{"compound": "cobalt disilicide", "space_group": "Fm-3m, No. 225", "system": "freestanding 0.71 nm (100) film, thickness 5 atomic layers, two Si-terminated surfaces, plus an ordered top-side O adlayer, areal density 7.1 at./nm², T = 300 K, I ∥ [001]", "method": "RPBE on rescaled r2SCAN geometries", "remark": "not checked against measurements", "Sharvin conductance per unit width with EF shifted by -0.2 eV [G₀/nm]": 6.30, "Sharvin conductance per unit width with EF shifted by -0.1 eV [G₀/nm]": 6.62, "Sharvin conductance per unit width with EF shifted by +0.1 eV [G₀/nm]": 5.71, "Sharvin conductance per unit width with EF shifted by +0.2 eV [G₀/nm]": 5.70}
{"compound": "α-cristobalite SiO2(101) with 4.9 single silanols per nm²", "system": "reaction O-SiMe2(NMe2)* + NH2 → O-SiMe2(NMeCH2)* + NH3 (hydrogen abstraction by a radical; following O-H* + SiMe2(NMe2)2 → O-SiMe2(NMe2)* + HNMe2; the grafted Si is bonded to one O of the surface), 1.63 nm² cell", "method": "rev-vdW-DF2//r2SCAN+rVV10", "remark": "not checked against measurements", "adsorption energy prior to reaction, negative for binding [eV]": -0.16, "reaction energy ΔE, separated reactants → separated products [eV]": -0.68, "energy of reaction from isolated reactants to adsorbed products, before any product desorbs [eV]": -0.85, "desorption energy of the gas-phase product [eV]": 0.17}